bare (110) surface of rutile TiO2, S atom (in SH; bonded to H, and to Ti of the surface; accepting an H bond from O) of the adsorbed product of the step H2S → SH* + H* (H2S dissociates at a bond to H), coverage 0.87 per nm² / r²SCAN on r²SCAN+rVV10 geometries (remark: the product may have lower forms) / ground-state q_Bader(S) -0.40 e / Bader atomic charge q(S) in the core-hole final state, hole charge counted -0.27 e / ΔN_Bader of the adsorbate (core-hole state minus ground state, overestimates charge transfer) 0.42
rock salt MgO, pair made of a magnesium vacancy and a boron-for-magnesium substitution (V(Mg)–B(Mg)), charge 0, spin 1/2, about Cs symmetry, nucleus: O with 5 Mg at 2.13 to 2.23 Å, with the most spin / r²SCAN on HSE06 geometries (remark: HSE06, which gave the structure, may spread the hole too far) / electric quadrupole interaction constant eQV_zz/h of O-17 -10.4 MHz / spin density integrated over the atom's Voronoi cell 0.574 electrons
α-cristobalite SiO2(101) with 4.9 single silanols per nm², W atom (in F4W; bonded to 4 F, and to 2 O of the surface) of the adsorbed product of the step O-H* + O-WF5* → (O)2WF4* + HF (earlier: WF6 binds at O-H and loses F as HF), coverage 0.61 per nm² / r²SCAN ΔSCF on r²SCAN+rVV10 geometries (remark: its lab check passed, but had no case like this; its calibration, in a metal, may not carry over; the product may have lower forms; less sure, as electrons probably drifted into a level that the hole pulls down; functionals disagree widely; less sure for a transition metal in a compound) / E_B(W 4f7/2) (adsorbate-free surface E_vac = 0, calibrated to one experimental line) 43.54 eV
clean β-Si3N4(10-10) surface, surface N atom (bonded to 4 Si; 1.9 Å below the adsorbate-free surface's top heavy atom; one of 3 alike) beside intact adsorbed SiMe3(NMe2), coverage 0.76 per nm² / HSE06 ΔSCF on r²SCAN+rVV10 geometries (remark: its lab check passed, but had no case like this; a bond of the surface opens) / E_B(N 1s) (adsorbate-free surface E_vac = 0, calibrated to one experimental line) 404.20 eV / N 1s core-level shift with respect to the substrate line 0.62 eV
GeSe2 in the amorphous state, reaction Ge-Se + NH3 → Ge-NH2 + H-Se of one molecule with one Ge-Se bond, at one 2.4 Å bond picked for a low transition state, with the attacked Ge bonded to 4 Se, and the leaving Se to 2 Ge at an angle of 79° to the bond / rev-vdW-DF2 on r²SCAN+rVV10 geometries (remark: not checked against measurements; a learned potential made the glass) / initial-state energy (molecule next to the bond) referenced to the free gas and the bare glass -0.52 eV
clean Cu2O(111), surface Cu atom (bonded to 2 H and O, and to B of the adsorbate; 0.5 Å below the adsorbate-free surface's top heavy atom) beside reacted B2H6 (rearranged), coverage 0.81 per nm² / r²SCAN ΔSCF on r²SCAN+rVV10 geometries (remark: its lab check passed, but had no case like this; another termination may be more stable; the surface is metastable, as it has a lower form; includes a rearrangement of the slab; other products may be lower; less sure for a transition metal in a compound) / Cu 2p3/2 core-level shift with respect to the substrate line 0.49 eV / initial-state component of the Cu 2p3/2 binding energy shift with respect to the substrate line -0.12 eV / final-state contribution to the Cu 2p3/2 core-level shift relative to the substrate peak 0.61 eV
clean Co(0001), C atom (bonded to 2 H and C, and to 2 Co of the surface; one of 2 alike) of intact adsorbed C2H4, coverage 1.19 per nm² / r²SCAN ΔSCF on r²SCAN+rVV10 geometries / C 1s BE (vs. E_F, one-point calibration to experiment) 284.03 eV
bixbyite Y2O3, pair made of a nitrogen-for-oxygen substitution and a calcium-for-yttrium substitution (N(O)–Ca(Y)), charge +2, spin 1, on the Y site with 6 O at a mean 2.28 Å, about C1 symmetry / PBEsol on HSE06 geometries (remark: such values missed their lab check; not corrected for spin contamination) / spin-spin contribution to the zero-field splitting D 30815 MHz / magnitude of the zero-field splitting parameter E (spin-spin contribution only) 232 MHz
near-surface F out-diffusion in tetragonal MoSi2(112) (Si-terminated), 1.2 F atoms/nm², from its most stable site 2.15 to 4.3 Å deep to that up to 2.15 Å deep / BEEF-vdW on rescaled rev-vdW-DF2 geometries (remark: not checked against measurements; not the effective barrier, as the route passes a lower minimum that would trap the atom) / saddle-point energy relative to the initial site, ZPE not included 0.82 eV
MgAl2O4 spinel (space group Fd-3m), interstitial Co / DFT (r2SCAN) (remark: a lower state may be missing) / unpaired-electron count n_unp at a net charge of +4 1 / unpaired-electron count n_unp at a net charge of +3 0.0 / unpaired-electron count n_unp at a net charge of +2 3 / unpaired-electron count n_unp at a net charge of +1 2 / unpaired-electron count n_unp at a net charge of 0 1 / unpaired-electron count n_unp at a net charge of -1 0.0
aqueous oxidation of the Si-Si bond of Si(OSiH3)(SiH3)(OH)-SiH3 (a cluster model of silicon with oxygen) by peracetic acid, 3 further explicit waters, etchant at 1 mol/L, multistep oxidation / r²SCAN-D4/SMD//B3LYP-D4 (remark: this method missed its lab check; the change with temperature is unreliable) / decadic logarithm of the Eyring–Polanyi rate per bond in s⁻¹ at 80 °C with etchant at 1 mol dm⁻³ 2.9
solution-phase oxidation of the Ge-Ge linkage of Ge(GeH3)2(OH)-GeH3 (a molecular cluster representing germanium) by H2O2 together with HF in water, 3 further explicit waters, etchant at 1 mol/L, its parts already together, multistep oxidation / ωB97M-V/SMD//B3LYP-D4 (remark: this method missed its lab check; no saddle was found, so a constrained structure stands in for it) / ΔG‡(TS1) vs. separated reactants (Ge–O formation + H transfer, 25 °C) 50.0 kJ mol⁻¹
bixbyite In2O3 (space group Ia-3), Co on In's site, charge -1, spin 3/2, on the In site with 6 O at a mean 2.19 Å, about C2 symmetry, nucleus: O with 1 Co at 2.09 Å and 3 In at 2.16 to 2.19 Å, 2.09 Å from the atom with the most spin, mean of 2 alike / DD-PBE0 on HSE06 geometries / isotropic ¹⁷O hyperfine constant A_iso -12.8 MHz / ¹⁷O anisotropic hfi parameter (A∥ − a)/2 -2.08 MHz / electric quadrupole interaction constant eQV_zz/h of O-17 1.34 MHz / spin density integrated over the atom's Voronoi cell 0.039 electrons
the gas-phase protolysis MoO2I2 + HN(CH3)2 → MoO2(N(CH3)2)I + HI / r²SCAN-D4//ωB97X-D3(BJ) (remark: the same calculation in ωB97M-V missed its lab check on transition metals' reaction enthalpies) / H(products) − H(reactants) at 298 K 8.2 kJ mol⁻¹
Si2N2O (space group Cmc21), O on N's site, net spin 1 μB at charge 0 and 0 μB at charge -1, in a metastable form at charge -1 / DD-r²SCAN + one-dimensional multiphonon theory with HSE06 coupling (remark: one charge is never the lowest (negative U); such values missed their lab check badly, and real capture can be far faster) / electron capture cross section by direct multiphonon emission at 300 K for the defect in charge state 0 1.3e-15 cm²
Si-I, pair made of interstitial silicon and a bismuth substitutional (Si(i)–Bi(Si)), in its lowest form at each charge / DFT (r2SCAN) / lowest eigenvalue of the elastic dipole tensor in charge state +1, with the Fermi level at the VBM (positive for lattice expansion) 12.7 eV / elastic dipole P_mid (intermediate eigenvalue, positive for outward expansion of the crystal), charge +1, E_F = VBM 15.1 eV / P_1 in the +1 charge state for E_F = E_v (elastic dipole principal values ordered P_1 ≥ P_2 ≥ P_3, positive for dilatation of the crystal) 19.0 eV